derived from HSE06, and from the study of doping limits (r²SCAN, against HSE06's band edges) gives wurtzite GaN [P63mc] a separation of the n-type and p-type Fermi-level pinning energies of 4.28 eV.
derived from HSE06, and from the study of doping limits (r²SCAN, against HSE06's band edges) predicts that In3GaO6 [Ia-3] has a separation of the n-type and p-type Fermi-level pinning energies of 3.37 eV.
derived from HSE06, and from the study of doping limits (r²SCAN, against HSE06's band edges) predicts that rhombohedral AlCdSbTe [R3m] has a separation of the n-type and p-type Fermi-level pinning energies of 1.15 eV.
derived from HSE06, and from the study of doping limits (r²SCAN, against HSE06's band edges) gives tetragonal BeCu2GeTe4 [I-4] a separation of the n-type and p-type Fermi-level pinning energies of 0.61 eV.
derived from HSE06, and from the study of doping limits (r²SCAN+rVV10, against HSE06's band edges) gives monoclinic Al2Cu2TeS3 [C2] a separation of the n-type and p-type Fermi-level pinning energies of 1.10 eV.
derived from HSE06, and from the study of doping limits (r²SCAN, against HSE06's band edges) predicts that tetragonal CdBeSi2As4 [I-4] has a separation of the n-type and p-type Fermi-level pinning energies of 1.19 eV.
derived from HSE06, and from the study of doping limits (r²SCAN, against HSE06's band edges) predicts that monoclinic Zn3MgO4 [Cm] has a separation of the n-type and p-type Fermi-level pinning energies of 4.34 eV.
derived from HSE06, and from the study of doping limits (r²SCAN, against HSE06's band edges) predicts that monoclinic BeZnSi2N4 [Pc] has a separation of the n-type and p-type Fermi-level pinning energies of 2.33 eV.